Calculated properties

When a (001)-oriented surface of monoclinic AuNiY (space group #14) (10.3 Å thick) is calculated with DFT-HSE06, the work function is 3.8 eV.
When a (0001)-oriented surface of hexagonal Ru3V (space group #194) (8.4 Å thick) is calculated with DFT-PBEsol, the work function is 4.7 eV.
When Nb substituting for Ta (next to 13 Ta and 1 Te) in a sheet of Ta5Te2 (1 in 20) is calculated with DFT-PBEsol, the work function is 3.8 eV.
When a film, in (10-10) orientation, of NbNi2TiZn2 (thickness ≈ 15 Å, Pt substituted for the outermost Ni) is calculated with DFT-PBEsol, the work function is 5.0 eV.
We ran DFT-PBEsol on the (100) surface of Mn5Fe (space group Cmmm) (10.5 Å film) (remark: doubtful) and found that its work function is 4.6 eV.
We ran DFT-r2SCAN on the (010) surface of CoPS (space group Pmn21) (13.1 Å film) (remark: doubtful) and found that its work function is 5.2 eV.
We ran HISS+SOC on a (11-20) film of Y3C (about 7 Å thick) and found that its work function is 2.8 eV.
When the (001) surface of ZrPd2Cu (space group Pmmn) (9.7 Å film) is calculated with DFT-HSE06, the work function is 3.8 eV.
When Y substituting for Am in a sheet of AmOBr (25% Y) is calculated with mTASK (remark: doubtful), the work function is 5.2 eV.
When a (001)-oriented surface of orthorhombic N2OZr6 (space group #58) (19.5 Å thick) is calculated with DFT (LDA), the work function is 3.3 eV.
We ran DFT-r2SCAN on a (11-20)-oriented surface of rhombohedral Sc2Zn2Zr3 (space group #160) (11.9 Å thick) and found that its work function is 3.8 eV.
When a (110) film of Ir4Co5 (about 11 Å thick ({100} on the underlying cubic axes), with Ni for the outermost Co) is calculated with DFT-PBEsol, the work function is 5.3 eV.
When the (010) surface of Pd4Te (space group Fdd2) (13.2 Å film) is calculated with DFT-PBEsol, the work function is 4.7 eV.
We ran HSE06+D3(BJ) on a sheet of In3Se4 (space group R-3m) (1 layer) (remark: doubtful) and found that its work function is 5.0 eV.
When the (10-10) surface of HfRhGe (space group P-62m) (11.3 Å film) is calculated with r2SCAN+SOC, the work function is 4.0 eV.
When a (110)-oriented surface of tetragonal Se4Ti5 (space group #87) (6.8 Å thick) is calculated with DFT-PBEsol, the work function is 3.7 eV.
When a (110)-oriented surface of orthorhombic GaGe3Ti2 (space group #38) (7.7 Å thick) is calculated with OFR2, the work function is 4.3 eV.
We ran TASK on a film, in (110) orientation, of Pd2SnY (thickness ≈ 7 Å, Au substituted for the outermost Pd) and found that its work function is 3.4 eV.
When the (100) surface of Pt2PdB (space group Cmcm) (8.4 Å film) is calculated with r2SCAN+SOC, the work function is 5.2 eV.
When a (10-10)-oriented surface of hexagonal Al3RuSc3Sn2 (space group #189) (18.0 Å thick) is calculated with DFT-PBEsol, the work function is 3.7 eV.
We ran DFT-r2SCAN on a (110)-oriented surface of tetragonal PtRhW (space group #107) (11.7 Å thick) and found that its work function is 4.9 eV.
We ran r2SCAN+SOC on a (10-11)-oriented surface of rhombohedral AuBi4Pd2 (space group #166) (7.8 Å thick) and found that its work function is 4.2 eV.
When a (001)-oriented surface of tetragonal MnNiP (space group #129) (11.6 Å thick) is calculated with DFT (LDA), the work function is 3.4 eV.
When a (010)-oriented surface of monoclinic Ca3Ge4Zn2 (space group #12) (4.2 Å thick) is calculated with DFT-HSE06, the work function is 3.2 eV.